DFT results

In4GaAs4Bi (R3m, #160) | PET-OMAD-S (machine-learned potential) (remark: without LO-TO splitting) | highest optical phonon frequency at Γ 237 cm^-1
As4N6O (Pnnm) | PBEsol (remark: doubtful) | harmonic mean of the directional hole effective masses 3.801 m_e